Computed values

La$_{2}$NiGa (P2$_{1}$/m, #11) | DFT-r2SCAN | calculated density: 6.74 g/cc | decomposition energy ΔE$_{d}$ (compound minus competing phases): 14 meV/atom | cohesive energy E$_{c}$: 4.31 eV atom⁻¹ | N(E$_{F}$): 0.85 per eV per atom
Pb$_{5}$Hf$_{3}$Ti$_{2}$O$_{15}$ (Cm, #8) | DFT-r2SCAN | calculated density: 9.25 g/cc | cohesive energy E$_{c}$: 6.07 eV atom⁻¹
Hf$_{4}$Ru$_{5}$In (P4/mmm, #123) | DFT-r2SCAN | calculated density: 13.21 g/cc | decomposition energy ΔE$_{d}$ (compound minus competing phases): 12 meV/atom | cohesive energy E$_{c}$: 6.67 eV atom⁻¹ | N(E$_{F}$): 0.21 per eV per atom
NdZnSbO (P4/nmm, #129) | HSE06+D3 | calculated density: 7.30 g/cc | decomposition energy ΔE$_{d}$ (compound minus competing phases): -70 meV/atom
Y$_{2}$Zn$_{3}$ (Cmcm, #63) | r2SCAN+rVV10 | calculated density: 5.87 g/cc | decomposition energy ΔE$_{d}$ (compound minus competing phases): 28 meV/atom | cohesive energy E$_{c}$: 3.14 eV atom⁻¹ | N(E$_{F}$): 0.66 per eV per atom
CuSn$_{4}$S$_{8}$ (F$\bar{4}$3m, #216) | r2SCAN+rVV10 | calculated density: 4.64 g/cc | decomposition energy ΔE$_{d}$ (compound minus competing phases): 16 meV/atom | cohesive energy E$_{c}$: 3.77 eV atom⁻¹ | N(E$_{F}$): 0.22 per eV per atom
Co$_{32}$B$_{31}$Cl (Pm, #6), non-spin-polarized | DFT-r2SCAN | calculated density: 7.59 g/cc | cohesive energy E$_{c}$: 5.56 eV atom⁻¹ | N(E$_{F}$): 0.249 per eV per atom
Pd$_{8}$C (Fm$\bar{3}$m, #225) | DFT-r2SCAN | calculated density: 11.20 g/cc | cohesive energy E$_{c}$: 4.42 eV atom⁻¹ | N(E$_{F}$): 0.616 per eV per atom
Hg7Cd24TcTe32 (P-43m) | r2SCAN+rVV10 | calculated density: 6.21 g/cc | decomposition energy ΔE$_{d}$ (compound minus competing phases): 40 meV/atom | cohesive energy E$_{c}$: 2.33 eV atom⁻¹ | N(E$_{F}$): 0.00 per eV per atom
ordered Ga$_{0.875}$Al$_{0.125}$P (F$\bar{4}$3m, #216) | r2SCAN+rVV10 | calculated density: 3.93 g/cc | decomposition energy ΔE$_{d}$ (compound minus competing phases): 2 meV/atom | cohesive energy E$_{c}$: 3.88 eV atom⁻¹
Ti$_{3}$GeN (Cmcm, #63) | r2SCAN+rVV10 | calculated density: 5.76 g/cc | decomposition energy ΔE$_{d}$ (compound minus competing phases): -37 meV/atom | cohesive energy E$_{c}$: 6.03 eV atom⁻¹ | N(E$_{F}$): 0.47 per eV per atom
CaMg$_{2}$Bi$_{2}$ (P$\bar{3}$m1, #164) | DFT-r2SCAN | calculated density: 5.60 g/cc | decomposition energy ΔE$_{d}$ (compound minus competing phases): -92 meV/atom | cohesive energy E$_{c}$: 2.72 eV atom⁻¹; vs measured: density 5.8 g/cm³ (Al2CaSi2 type, direct density measurement)